Simulation summary

When Os_Al in wurtzite AlN (No. 186) (charge +3, spin 1, about C3v symmetry, nucleus: N with 4 Al at 1.86 to 1.91 Å, 3.7 Å from the atom with the most spin, mean of 6 alike) is calculated with DD-PBE0 on HSE06 geometries, the isotropic ¹⁴N hfcc is 0.65 MHz, the ¹⁴N dipolar HFCC A_dip (A∥ = A_iso + 2A_dip) is 0.25 MHz, the ¹⁴N nuclear quadrupole coupling constant is 0.12 MHz and the integrated spin magnetization in the atom's Voronoi volume is 0.008 electrons.

When the (N_B–Al_B) defect complex in h-BN (at the measured lattice, charge -1, spin 1/2, about C1 symmetry, nucleus: N with 2 B at 1.41 to 1.42 Å and 1 Al at 1.80 Å, 3.6 Å from the atom with the most spin) is calculated with DD-PBE0 on HSE06 geometries (remark: this charge is never the stable one; a lower, rearranged state exists), the isotropic ¹⁴N hfcc is 3.76 MHz, the ¹⁴N dipolar HFCC A_dip (A∥ = A_iso + 2A_dip) is 0.53 MHz, the ¹⁴N nuclear quadrupole coupling constant is -1.77 MHz and the integrated spin magnetization in the atom's Voronoi volume is 0.009 electrons.

When the (N_O–B_Si) defect complex in sinoite (Si₂N₂O) (charge +1, spin 1/2, about C1 symmetry, nucleus: N with 1 N at 1.53 Å and 1 Si at 1.75 Å, part of the defect and with the most spin) is calculated with PBEsol on HSE06 geometries, the isotropic ¹⁴N hfcc is 12.4 MHz, the ¹⁴N dipolar HFCC A_dip (A∥ = A_iso + 2A_dip) is 37.8 MHz, the ¹⁴N nuclear quadrupole coupling constant is -5.79 MHz and the integrated spin magnetization in the atom's Voronoi volume is 0.772 electrons.

We ran r2SCAN on HSE06 geometries on interstitial Rh in wurtzite GaN (P63mc) (charge +2, spin 1/2, about Cs symmetry, nucleus: N with 4 Ga at 1.94 to 2.06 Å and 1 Rh at 2.28 Å, 2.28 Å from the atom with the most spin) (remark: in a test radical the isotropic part was over 25% off the all-electron value) and found that its isotropic ¹⁴N hfcc is 43.8 MHz and its ¹⁴N dipolar HFCC A_dip (A∥ = A_iso + 2A_dip) is 5.19 MHz.